DFT results

Compound  Case  Theory  Remark  Distance from N to its nearest bonded C neighbour [Å]  Longest N–C bond length [Å]  d(N–Ta) [Å]  Δz above the uppermost heavy atom of the adsorbate-free surface [Å]
clean β-Si$_{3}$N$_{4}$(0001) surface  N atom (bonded to 2 C and Ta; one of 3 alike) of intact adsorbed Ta(NMe2)5, 0.67 nm⁻² coverage  r2SCAN+rVV10  the surface is metastable, as it has a lower form; at best metastable, as a reacted form is lower  1.41  1.46  2.08  2.5